Simulation summary

We ran DFT (PBEsol) on an As substitutional on Ge (AsGe) in Ru3LaGeSi (P-6c2) (25% As-doped) (remark: doubtful: the cell's symmetry or starting geometry may have kept it from a lower structure) and found that its density of states within about 0.4 eV of the Fermi energy is 0.831 states/eV per atom.
When an Ag substitutional on Pt (AgPt) in NiPtGeSi (Pmn21) (on 1 of 8 sublattice sites) is calculated with RPBE, the density of states within about 0.4 eV of the Fermi energy is 0.308 states/eV per atom.
We ran r2SCAN+D3(BJ) on a Bi substitutional on Te (BiTe) in 1T-zirconium ditelluride (P-3m1) (on 1 of 18 sublattice sites) and found that its density of states within about 0.4 eV of the Fermi energy is 0.283 states/eV per atom.
We ran DFT (PBE) on a neutral interstitial N atom (N_i) in LiC6 (P6/mmm) (42-atom host supercell) (remark: doubtful) and found that its density of states within about 0.4 eV of the Fermi energy is 0.176 states/eV per atom.
When IrBa2O4 (I4/mmm) is calculated with r2SCAN meta-GGA, the density of states within about 0.4 eV of the Fermi energy is 0.428 states/eV per atom.
We ran r2SCAN meta-GGA on zirconium mononitride (P63/mmc) and found that its density of states within about 0.4 eV of the Fermi energy is 0.256 states/eV per atom.
When Sn substituting for Al (next to 9 Al and 3 Co) in CoAl (P-3m1) (8.33% Sn) is calculated with DFT (PBEsol), the density of states within about 0.4 eV of the Fermi energy is 0.868 states/eV per atom, the spin polarization near the Fermi level is -49.03 %, the net spin magnetisation per cell is 16.82 μ_B and the maximum local spin moment is 1.774 μ_B.
We ran AM05 on a neutral Ba vacancy in Ba3N (P-31m) (24-atom cell) and found that its density of states within about 0.4 eV of the Fermi energy is 0.605 states/eV per atom.
We ran DFT-LDA on a neutral interstitial F atom (F_i) in Si2CGe (R3m) (28-atom host supercell) and found that its density of states within about 0.4 eV of the Fermi energy is 0.183 states/eV per atom.
We ran r2SCAN meta-GGA on Pt2SSe2Te (Pm) and found that its density of states within about 0.4 eV of the Fermi energy is 0.244 states/eV per atom.
When ZnCuS2 (P-4m2) is calculated with DFT (PBEsol), the density of states within about 0.4 eV of the Fermi energy is 0.543 states/eV per atom.
We ran DFT-LDA on a neutral C vacancy (next to 1 Nb and 3 Si) in NbSiC2 (P63mc) (32-atom cell) and found that its density of states within about 0.4 eV of the Fermi energy is 0.450 states/eV per atom.
When ZrTi3Si4 (Pmmm) is calculated with WC, the density of states within about 0.4 eV of the Fermi energy is 0.583 states/eV per atom.
When Ti3ZrN4 (Cmmm) is calculated with DFT-LDA, the density of states within about 0.4 eV of the Fermi energy is 0.415 states/eV per atom.
We ran PBE+D3(BJ) on Re2W2S7Se (Pm) and found that its density of states within about 0.4 eV of the Fermi energy is 0.390 states/eV per atom.
When WSiGe (Pmmn) is calculated with DFT-LDA, the density of states within about 0.4 eV of the Fermi energy is 0.204 states/eV per atom.